formula; space group; case; functional; remark; result
α-cristobalite SiO2(101) with 4.9 single silanols per nm²; -; "surface O atom (bonded to H, and to Al of the adsorbate; accepting an H bond from O; 1.1 Å above the adsorbate-free surface's top heavy atom) beside reacted AlCl (turned into AlClHO (with OH from the slab, on O and Si)), coverage 0.61 per nm²"; r2SCAN on r2SCAN+rVV10 geometries; other products may be lower; "atoms-in-molecules (AIM) charge on O in the ground state -1.46 e; Bader atomic charge q(O) in the core-hole final state, hole charge counted -0.85 e"
monoclinic HfO2; P21/c; P on Hf's site, charge +1, atom: O with 1 P at 1.54 Å and 2 Hf at 2.59 to 2.71 Å, 1.5 Å from the defect; r2SCAN; -; "QTAIM atomic charge of O in the ground state -1.49 e; Δq_Bader(O) relative to the pristine bulk -0.14 e"
hydroxylated α-Al2O3 (0001) facet with bridge-bonded OH at a surface concentration of 15.3/nm²; -; "surface O atom (bonded to H and 2 Al, and to Hf of the adsorbate; donating an H bond to O; level with the adsorbate-free surface's top heavy atom) beside the adsorbed product of the step O-Hf(NEtMe)3* + H2O → O-Hf(NEtMe)2(OH)* + HNEtMe (earlier: Hf(NEtMe)4 binds at O-H and loses NEtMe as HNEtMe), 0.73 nm⁻² coverage"; r2SCAN on r2SCAN+rVV10 geometries; the product may have lower forms; "atoms-in-molecules (AIM) charge on O in the ground state -1.49 e; Bader atomic charge q(O) in the core-hole final state, hole charge counted -0.92 e"